crystal; case; functional; remark; desorption energy of the etch product [eV]
fluorinated bixbyite Y2O3(111), with 3.1 F per nm²; reaction Y(OCH3)3* → Y vacancy + Y(OCH3)3(g) at a top Y atom (originally bonded to 3 O and 3 F), 1.94 nm² cell; rev-vdW-DF2//r2SCAN+rVV10; not checked against measurements; 8.00
α-AlF3(01-12) at its sixfold-coordinated site; reaction Al(SCH3)* + 2 F* → Al vacancy + AlF2(SCH3)(g) at a top Al atom (originally bonded to 6 F), 1.92 nm² cell; ωB97M-V//r2SCAN+rVV10; not checked against measurements; 5.49